Computed values

r2SCAN ΔSCF on r2SCAN+rVV10 geometries predicts that a surface O atom (bonded to H, and to Si of the adsorbate; donating an H bond to O; 0.4 Å above the adsorbate-free surface's top heavy atom) beside reacted Si2H6 (split into SiH3 (on Si) and H4OSi (with OH from the slab, with no bond to the surface)) on dimerized Si(100) (2×1) fully covered by OH/H pairs, one per dimer, with the OH groups in line along one side of the row (coverage 0.85 per nm²) (remark: its lab check passed, but had no case like this; other products may be lower) has a core-level O 1s binding energy (from the vacuum level of the adsorbate-free surface, calibrated to one measured line) of 536.40 eV.

DD-PBE0 gives one added water molecule (whole or as two hydroxyls) in amorphous In-Ga oxide (In:Ga = 1:2) (remark: a learned potential made the glass; not checked against measurements, and a related check on crystals missed) a standard deviation over sites beside voids of the energy as two hydroxyls less that as the whole molecule of 0.52 eV.

hybrid DFT (HSE06) gives free-standing InSe monolayer with Sb at the Se site (remark: not checked against measurements) a formation energy when neutral (from solid Sb and solid Se) of 2.21 eV.

HSE06-D3(BJ)//r2SCAN+rVV10 predicts that a neutral C atom on Si's site in H-passivated Si(001)-(2×1) with −1.5% biaxial in-plane strain (2.29 nm² cell) (remark: r2SCAN+rVV10 missed its lab check) has a segregation energy from the ninth atomic layer to the sixth atomic layer (negative if favourable) of -0.03 eV.